Calculated properties

Formula	Space group	System	Method	Remark	Result
α-quartz SiO2(10-10) with 7.6 vicinal silanols per nm²	-	etch step (*O)3Si(OH) + H2O(g) + H2O(g) → (*O)2Si(OH)2 + *OH + H2O(g) (H2O breaking the Si-O back bond, with a second H2O as the proton's relay), 1.31 nm² cell	transition-state theory on HSE06-D3(BJ)//r2SCAN+rVV10	r2SCAN+rVV10 missed its lab check on barriers; a lower path may exist; the products lie above the transition state	log10 of the rate constant of crossing the barrier in s⁻¹ (from the adsorbed state, 25 °C) -29.7; log10 of the rate constant of crossing the barrier in s⁻¹ (from the adsorbed state, 250 °C) -11.7; log10 of the rate constant of crossing the barrier in s⁻¹ (from the adsorbed state, 600 °C) -2.0
clean W(110)	-	band of the C-C stretch of CH2 bonded to C and Ru (mixed with the C-C stretch of CH3 bonded to C; one mode per cell) at the reacting site after the step Ru(dmbd)(CO)3 → Ru(dmbd)(CO)2* + CO* (dmbd = 2,3-dimethylbutadiene), slab model with a cell area of 1.1 nm²	r2SCAN+rVV10	the product may have lower forms	mean length of the stretching bonds 1.423 Å; Cartesian force constant between the bond's two atoms (along the bond) 29.0 eV/Å²; share of the named motion in the band 48 %
a-In–Ga–Zn–O with cation ratio In:Ga:Zn = 10:1:1	-	O atom (bonded to 2 In and 1 Ga; 3.18 Å from the defect) at an O vacancy (charge 0; the missing O was bonded to 2 In, 1 Ga and 1 Zn; nearest metals In at 1.4 Å, Ga at 1.7 Å, In at 2.5 Å, Zn at 2.6 Å and In at 3.5 Å)	HSE06 on r2SCAN geometries	such values missed their lab check; a learned potential made the glass	quadrupole coupling C_Q of ¹⁷O 5.38 MHz
gaseous InF2I	-	name: difluoroiodoindium	binary-encounter-Bethe (BEB) theory on G0W0 levels//ωB97X-D3(BJ)	not checked against measurements	electron-impact ionization rate coefficient (Maxwellian electrons, kT = 2 eV) 2.2e-16 m³/s; electron-impact ionization rate coefficient (Maxwellian electrons, kT = 3 eV) 2e-15 m³/s; electron-impact ionization rate coefficient (Maxwellian electrons, kT = 5 eV) 1.3e-14 m³/s; electron-impact ionization rate coefficient (Maxwellian electrons, kT = 10 eV) 7.1e-14 m³/s
corundum (aluminium oxide)	-	nearest-neighbor F_O–C_Al pair, charge +3, spin 1/2, about C1 symmetry, nucleus: Al with 5 O at 1.81 to 2.00 Å, 2.0 Å from the atom with the most spin	DD-PBE0 on HSE06 geometries	-	quadrupole coupling eQVzz/h of ²⁷Al 8.35 MHz; net spin on the atom (in its Voronoi cell) -0.006 electrons
IrO2	P42/mnm	interstitial Re	optB86b-vdW on r2SCAN geometries	not checked against measurements; it pushes an atom of Ir off its site	solution energy (against bulk Re) 4.21 eV
4H-carborundum	-	nearest-neighbor C_i–S_C pair, 4H polytype, charge +1, C1 symmetry, further mode above the host's phonon bands: the only one, largest on a C with 4 Si as neighbours	DFT (r2SCAN)	-	harmonic wavenumber 1000 cm-1
short-circuited Mo(110)/Pca2_1-HfO2(001)/Mo(110) heterostructure	-	8 cation planes thick, bcc Mo strained to fit the film, abrupt single-domain model, polarization counted from cubic fluorite, with 1 O removed for each outermost cation at its top interface, polarized away from the top interface, planes counted from the interface that the polarization points away from	r2SCAN+rVV10	not checked against measurements	mean cation Bader charge in cation plane 7 2.65 e; mean cation Bader charge in cation plane 8 2.28 e
Cr at the coincidence interface of Mo(110) with Ta-terminated WC-type TaN(0001)	-	most stable site, one solute atom per 1.05 nm², matched at 15:14 surface cells, rotated by 0.4°, TaN strained by 1.4% and -0.7%	DFT (r2SCAN)	an idealized interface, with no sites tried inside the TaN	shortest Cr-Mo distance from the solute 2.65 Å; shortest Cr-Ta distance from the solute 2.76 Å; Bader charge of the Cr solute 0.25 e; Hirshfeld magnetic moment of the Cr solute 1.88 μB; Voronoi volume of the Cr solute 16.0 Å³
Ge(100)-2×1 with the dangling bond of every dimer atom saturated by one H	-	etch step (*Ge)2(*GeH)GeH + Br(g) → (*Ge)2(*GeH)Ge• + HBr(g) (Br• taking H), lateral cell size: 1.28 nm²	HSE06-D3(BJ)//r2SCAN+rVV10 with a ωB97M-V cluster correction	r2SCAN+rVV10 missed its lab check on barriers; no saddle was found; semilocal DFT tends to lower or remove radicals' barriers; the barrier from the intact adsorbed state is unknown; the path is probably at a poor site	overall barrier (largest rise from any state to a later one, desorption included) 0.22 eV
clean TiC(100) surface	-	ordered monolayer of the phosphonic acid C6H7O3P (R-PO(OH)2 → RPO3H* + ½ H2, R = phenyl)	rev-vdW-DF2	not checked against measurements; a small difference, which magnifies errors	reaction energy per added molecule (on going from 3.06 to 3.57 per nm², negative if favourable) -2.9 eV; reaction energy per added molecule (on going from 3.57 to 4.29 per nm², negative if favourable) -1.7 eV
elemental silicon (Si)	-	nearest-neighbor Cr_i–In_Si pair, charge +1, spin 2, about Cs symmetry, nucleus: Si with 3 Si at 2.34 to 2.36 Å, 1 In at 2.67 Å and 1 Cr at 2.71 Å, 2.71 Å from the atom with the most spin, mean of 2 alike	r2SCAN on HSE06 geometries	the isotropic part lacks core polarization	isotropic ²⁹Si hyperfine coupling a 8.34 MHz; axial ²⁹Si hyperfine coupling b (A∥ = a + 2b) 2.83 MHz
beta-gallia	-	Al_i center, +3 charge state, 1 × 10²⁰ defects per cm³, at 300 K within the relaxation time approximation, excluding scattering by free carriers	PBEsol (partly with r2SCAN force constants) + T-matrix and Boltzmann transport	the same calculation in r2SCAN missed its lab check on dopants that give free carriers; the defect's scattering is probably a little low	phonon frequency (below which 50% of the heat is carried) 1.6 THz; phonon mean free path (below which 50% of the heat is carried) 84 nm
MoP	P-6m2	dissolved Ge, rich limits set by the pure elements or spontaneous vacancies, ignoring other compounds	optB86b-vdW on r2SCAN geometries	the same calculation in r2SCAN missed its lab check; this route is in doubt	equilibrium activation energy of diffusion by Mo vacancies, from its most stable site (Mo-rich) 9.74 eV; equilibrium activation energy of diffusion by Mo vacancies, from its most stable site (P-rich) 5.62 eV
bixbyite In2O3	Ia-3	C on O's site next to Ga on In's site, in its lowest form at each charge	DFT (r2SCAN)	the supercell may bias an open shell's anisotropy; not checked against measurements	lowest principal value of the elastic dipole (positive if it expands the crystal) (charge +3, Fermi level at the valence band top) 13.1 eV; middle principal value of the elastic dipole (positive if it expands the crystal) (charge +3, Fermi level at the valence band top) 16.7 eV; highest principal value of the elastic dipole (positive if it expands the crystal) (charge +3, Fermi level at the valence band top) 26.4 eV
bilayer of GaSe-type GaInSe2 (Se-In-Ga-Se from the bottom) on ZrSe2 in AbC BaaB stacking	-	anion positions in capital letters, lowest plane first, strained to remove the lattice mismatch	optB86b-vdW	not checked against measurements	electrostatic potential step (vacuum above minus below) 223.7 mV; interlayer shear mode of rigid layers 10.7 cm-1; interlayer breathing mode of rigid layers 27.1 cm-1
vitreous Al2SiO5	-	reaction Si-O + H2 → Si-H + H-O of one molecule with one Si-O bond, one 1.61 Å bond screened for low product energy, nearest neighbours 4 O for the attacked Si and 1 Si plus 1 Al for the leaving O, whose bond angle is 113°	rev-vdW-DF2 on r2SCAN+rVV10 geometries	the same calculation in r2SCAN+rVV10 missed its lab check on reaction energies; a learned potential made the glass; other bonds change too; the search is unsure in glasses with a metal	reaction energy (from the free gas and the empty glass, negative if favourable) 0.61 eV
bare GaAs(110) surface	-	reaction Mg(C5H5)2(g) → MgC5H5* + C5H5* (dissociative adsorption; MgC5H5 goes to the Ga atom and C5H5 to the As atom) at two top atoms that face each other across a trough (bare Ga and bare As), 1.35 nm² simulation cell	r2SCAN+rVV10	-	length of the new Mg-Ga bond in the product 2.65 Å; length of the new C-As bond in the product 2.01 Å
C DB with three Si nearest neighbours near the interface of SiO2/4H-SiC, polar faces	-	0.8 Å into the 4H-SiC from interface 2, the C face, (000-1), of 4H-SiC against SiO2, total charge 0, reaction: C-H + HCl → C-Cl + H2	r2SCAN+rVV10 + transition-state theory with a kT/h prefactor	one path at one site in one model; an end point may not be fully relaxed; the reactants have a lower arrangement; not checked against measurements	log10 of the zero-point-corrected forward rate per second (at 125 °C) -58.5; log10 of the zero-point-corrected forward rate per second (at 400 °C) -29.1
bare (001) surface of monoclinic WO3	-	reaction MeOH → OMe* + H* (dissociative adsorption), 1.08 nm² simulation cell	r2SCAN+rVV10	the saddle may be that of another motion	H-O distance at the transition state (a bond that the reaction forms) 0.96 Å; O-W distance at the transition state (a bond that the reaction forms) 1.90 Å; H-O distance at the transition state (a bond that the reaction breaks) 3.60 Å; lower bound on the transition state's imaginary frequency 149 cm-1
a-In–Ga–Zn–O with cation ratio In:Ga:Zn = 1:3:6	-	O atom (bonded to 1 In and 3 Zn; 3.37 Å from the defect) at an O vacancy holding one H (charge -1; as H on metal; the missing O was bonded to 1 Ga and 3 Zn; nearest metals Ga at 1.8 Å, Zn at 2.0 Å, Zn at 2.0 Å, Zn at 2.6 Å and In at 3.3 Å)	HSE06 on r2SCAN geometries	such values missed their lab check; a learned potential made the glass; it may ionize in a larger cell; metals trap two of the electrons, and in HSE06 such forms are almost never as stable as charge +1; the sign means little, as η is near 1	quadrupole coupling C_Q of ¹⁷O -1.40 MHz
amorphous ternary oxide containing gallium and zinc in a mole ratio of 2 to 1	-	Zn atom (bonded to 5 O; to 4 O without the defect; 3.64 Å from the defect) at an O vacancy (charge 0; the missing O was bonded to 2 Ga and 1 Zn; nearest metals Zn at 1.3 Å, Ga at 1.6 Å, Ga at 2.8 Å, Ga at 3.2 Å and Ga at 3.5 Å)	DFT (r2SCAN)	not checked against measurements; a learned potential made the glass; includes a lasting rearrangement of the glass; with the core hole its sign may differ	initial-state Zn 1s binding-energy shift (relative to its element's mean in the defect-free film) -0.22 eV; initial-state Zn 1s binding-energy shift (relative to the same atom without the defect) 0.37 eV
freestanding Hf0.5Zr0.5O2 membrane with (100) faces and 6 cation layers, derived from the antipolar orthorhombic Pbca polymorph	-	cations ordered in alternating Hf and Zr planes, 1 HF added to each face of the 27 Å² surface cell, Miller indices for a 10.0 × 5.2 × 5.1 Å cell	one-shot HSE06 on r2SCAN+rVV10 orbitals and geometries	this method missed its lab check; sensitive to the arrangement of H; the k-mesh can miss a band edge	ionisation energy (from the bulk band edge, mean of both faces) 9.00 eV
boron nitride (BN)	F-43m, #216	nearest-neighbor H_i–V_B pair, charge 0, spin 1, about C3v symmetry, nucleus: B with 4 N at 1.51 to 1.58 Å, 1.51 Å from the atom with the most spin, mean of 3 alike	PBEsol on HSE06 geometries	-	isotropic ¹¹B hyperfine coupling a -5.85 MHz; axial ¹¹B hyperfine coupling b (A∥ = a + 2b) 0.92 MHz; quadrupole coupling eQVzz/h of ¹¹B -0.46 MHz; net spin on the atom (in its Voronoi cell) -0.002 electrons